[r2SCAN] Cu2ZrTe2Se (C2/m), (100) slab, Cu termination above TeSe: isotropic part of the surface stress tensor (positive for tension) = -0.4 N/m
[r2SCAN] SrO2 (I4/mmm), (001) slab, O termination above Sr: isotropic part of the surface stress tensor (positive for tension) = 1.2 N/m
[r2SCAN+rVV10] C8HN4O2Rb (P21/c), (100) slab, a half layer of OH termination above a half layer of RbCN2, a half layer of CN, a half layer of C, a half layer of CO, a half layer of CN, a half layer of C, a half layer of C, a half layer of CN, a half layer of CO, a half layer of C, a half layer of CN, a half layer of RbCN2, a half layer of OH and OH: isotropic part of the surface stress tensor (positive for tension) = 0.1 N/m
[r2SCAN] ordered Hf0.25Zr0.75Ru (R-3m), (10-11) slab, a half layer of Zr termination above Ru, Zr, Ru and Hf: isotropic part of the surface stress tensor (positive for tension) = 2.1 N/m
[r2SCAN] RbSbO2 (C2/c), (110) slab, Rb termination above O: isotropic part of the surface stress tensor (positive for tension) = 0.2 N/m
[r2SCAN+rVV10] Cs3Nb2Br9 (P63/mmc), (10-10) slab, Br termination above a half layer of Cs and 4 Br: isotropic part of the surface stress tensor (positive for tension) = 0.0 N/m
[r2SCAN] C36 HfZn2 (P63/mmc), (10-10) surface, ending in half a plane of Zn over Hf2Zn3: isotropic part of the surface stress tensor (positive for tension) = 1.3 N/m
[r2SCAN] W3Mo (P4/mmm), (110) surface, ending in half a plane of WMo over 2 W: isotropic part of the surface stress tensor (positive for tension) = 5.5 N/m
[r2SCAN+rVV10] C8H4N4O2Pb (C2221), (001) slab, 2 H termination above O: isotropic part of the surface stress tensor (positive for tension) = -0.1 N/m
[r2SCAN+rVV10] BaSn2Sb2 (R-3m), (0001) slab, Sn termination above Sb: isotropic part of the surface stress tensor (positive for tension) = 0.6 N/m
[r2SCAN] Na4MgGe2Se6 (C2), (001) surface, ending in half a plane of Na over Se: isotropic part of the surface stress tensor (positive for tension) = -0.3 N/m
[r2SCAN] alpha-TiPd, (001) slab, Pd termination above Ti: isotropic part of the surface stress tensor (positive for tension) = 0.7 N/m
[r2SCAN+rVV10] TcSbO2F8 (P21/c), (001) slab, a half layer of F termination above a half layer of F, O, F and TcF2: isotropic part of the surface stress tensor (positive for tension) = 0.1 N/m
[r2SCAN+U] Cs2KTiF6 (Immm), (101) slab, a half layer of K termination above Cs (remark: The ionisation energy lies outside the usual range, so it may be wrong): isotropic part of the surface stress tensor (positive for tension) = 0.3 N/m
[r2SCAN] tetragonal ZrOS, (001) slab, S termination above Zr: isotropic part of the surface stress tensor (positive for tension) = 5.1 N/m
[r2SCAN+rVV10] PbVO3Cl (Pnma), (100) slab, Pb termination above O: isotropic part of the surface stress tensor (positive for tension) = -0.4 N/m
[r2SCAN] YMg2Co (P-1), (010) slab, Mg termination above MgCo: isotropic part of the surface stress tensor (positive for tension) = 1.0 N/m
[r2SCAN+rVV10] Ba3GeO (I4/mcm), (001) slab, a half layer of Ba2O termination above BaGe: isotropic part of the surface stress tensor (positive for tension) = 0.5 N/m
[r2SCAN] Fe3PdN (Pm-3m), (111) surface, ending in half a plane of N over Fe3Pd: isotropic part of the surface stress tensor (positive for tension) = 1.7 N/m
[r2SCAN+rVV10] orthorhombic SnSe (Pnma), (101) slab, a half layer of Sn termination above Sn: isotropic part of the surface stress tensor (positive for tension) = 0.6 N/m
[r2SCAN] YRhGe2 (Immm), (001) surface, ending in half a plane of Y over 2 Ge: isotropic part of the surface stress tensor (positive for tension) = -0.4 N/m
[r2SCAN+rVV10] La4B4Br5 (C2/m), (10-1) surface, ending in Br over LaBr2: isotropic part of the surface stress tensor (positive for tension) = 0.1 N/m
[r2SCAN+rVV10] orthorhombic SiS2, (100) slab, S termination above Si: isotropic part of the surface stress tensor (positive for tension) = 0.0 N/m
[r2SCAN] Cr5Ge3 (I4/mcm), (100) slab, Cr termination above Ge: isotropic part of the surface stress tensor (positive for tension) = 2.3 N/m
[r2SCAN+rVV10] wurtzite HgSe, (10-10) slab, HgSe termination above HgSe: isotropic part of the surface stress tensor (positive for tension) = 0.4 N/m
[r2SCAN+rVV10] Ho5Sb3 (P63/mcm), (10-10) surface, ending in Sb over Ho: isotropic part of the surface stress tensor (positive for tension) = 1.4 N/m
[r2SCAN] rock-salt SnP, (110) slab, SnP termination above SnP: isotropic part of the surface stress tensor (positive for tension) = 0.8 N/m
[r2SCAN] Hf2Nb2C3 (C2/m), (001) surface, ending in Nb over C: isotropic part of the surface stress tensor (positive for tension) = 1.5 N/m
[r2SCAN] α-TeO2 (P41212), (001) surface, ending in O over Te: isotropic part of the surface stress tensor (positive for tension) = -0.2 N/m
[r2SCAN+U] La7Mo7O30 (R-3), (10-10) slab, 2 O (out of 5 O) termination above 2 O (out of 3 O), La (out of LaO), LaO, Mo, Mo (out of MoO), O, O (out of MoO), O (out of LaO), O, O (out of 3 O), 2 O, 3 O (out of 5 O) and LaMo: isotropic part of the surface stress tensor (positive for tension) = 0.8 N/m
[r2SCAN] CaSc4Pd5 (P4/mmm), (101) slab, Sc termination above Pd: isotropic part of the surface stress tensor (positive for tension) = 0.7 N/m
[r2SCAN] ZrGe (Pnma), (100) slab, Ge termination above Zr: isotropic part of the surface stress tensor (positive for tension) = 2.0 N/m